DFT results

When La₂Ni₆Zn₁₁ (R-3m, no. 166) is calculated with r2SCAN, the density is 7.95 g cm⁻³, the cohesive energy Ec is 2.96 eV atom⁻¹ and the D(EF) is 0.61 per eV per atom.
We ran r2SCAN on Th(SO₄)₂ (I4/m, no. 87) and found that its r2SCAN electronic dielectric constant is 2.75.
When Na₃Li₅F₈ (F222, no. 22) is calculated with PBEsol, the V/N is 10 Å³/atom.
We ran PBE on TmPt2Al (R-3m) and found that its V/N is 18 Å³/atom.
When CsSr₂Cr₂F₁₁ (I4/mmm, no. 139) is calculated with r2SCAN+U, the highest magnetic moment on any atom is 2.37 Bohr magnetons, the saturation magnetization is 0.00 T and the ferromagnetic stabilization energy relative to the lowest competing magnetic order is -10 meV per magnetic atom.
When CdNiF₅ (C2/c, no. 15) is calculated with r2SCAN+U, the E_f is -2.1 eV atom⁻¹.
We ran r2SCAN on Ca₃HgTl (I4mm, no. 107) and found that its E_f is -0.5 eV atom⁻¹.
We ran r2SCAN on Eu3As2O6 (R-3m) and found that its density is 6.93 g cm⁻³, its cohesive energy Ec is 5.06 eV atom⁻¹ and its D(EF) is 0.16 per eV per atom.
When CsInSn₂Te₆ (P1, no. 1) is calculated with HSEsol, the V/N is 39 Å³/atom.
When SrB2O3F2 (P321) is calculated with HSE06, the V/N is 10 Å³/atom.
We ran PBE0 on Cs2CaCdH6 (Fm-3m) and found that its calculated direct gap Eg^dir is 4.35 eV and its density is 4.01 g cm⁻³.
When Na2Li2PbO4 (C2/m) is calculated with r2SCAN (remark: the crystal is unstable), the ΔE for O₂ release is 2.92 eV per molecule.
When Na₂Ca₃Bi₃ (P6₃/mcm, no. 193) is calculated with PBE, the V/N is 33 Å³/atom.
We ran r2SCAN on BeGaAsTe (Pca21) and found that its E_f is -0.4 eV atom⁻¹.
When Ca2IrAu (P4/mmm) is calculated with r2SCAN, the V/N is 21 Å³/atom.
When YbCu₂O₂ (I4₁/amd, no. 141) is calculated with r2SCAN, the B0 is 102 GPa.
When Rh₃Hg₄Tl₂ (I4/mcm, no. 140) is calculated with r2SCAN, the B0 is 88 GPa.
When CsRbK₄O₃ (I4mm, no. 107) is calculated with PET-MAD, harmonic (on a structure that the potential relaxed and DFT didn't), the lowest zone-center optical phonon frequency (MLIP, imaginary shown as negative) is 31 1/cm, the maximum phonon frequency at Γ from a machine-learned interatomic potential (no NAC) is 339 1/cm, the lowest phonon frequency at cell-doubling wavevectors from a machine-learning potential (negative if imaginary) is -30 1/cm, the MLIP minimum phonon frequency ω_min (negative if imaginary, otherwise 0) is -30 1/cm and the maximum phonon frequency (machine-learning potential) is 360 1/cm.
We ran PET-OMat on GdPt₂Si (Pnma, no. 62) (temperature: 1200) and found that its linear thermal expansivity α averaged over 300–1200 K in MD with a foundation potential is 15.1 ppm/°C and its axial CTE anisotropy α_max − α_min (300–1200 K, universal MLIP MD) is 11.4 ppm/°C.
When beryllium phosphide (Be₃P₂) (P4₂/nmc, no. 137) (element: Be) is calculated with r2SCAN, the principal EFG component Vzz at Be is -0.35 10²¹ V/m², the field-gradient asymmetry (Vxx − Vyy)/Vzz at the Be nucleus is 0.75, the quadrupole coupling of ⁹Be is 0.448 MHz and the quadrupole resonance frequency of ⁹Be is 0.244 MHz.
When CeZn₅ (P6/mmm, no. 191) is calculated with r2SCAN, the E_f is -0.3 eV atom⁻¹.
We ran r2SCAN+rVV10 on LaPtAu (Ima2, no. 46) and found that its density is 13.05 g cm⁻³, its cohesive energy Ec is 5.67 eV atom⁻¹ and its D(EF) is 0.554 per eV per atom.
When TiTcS2Br2 (Imm2) is calculated with an optimally tuned hybrid (PBE-based), the optimally tuned short-range exact-exchange fraction is 6.0 % and the spread of the Wannier function used for tuning is 2.34 Å².
When B1 lanthanum bismuthide is calculated with HSE06, the calculated bandgap energy is 0.0 eV. In experiments on it, the band gap is 0 eV (NaCl type, a metal, no gap).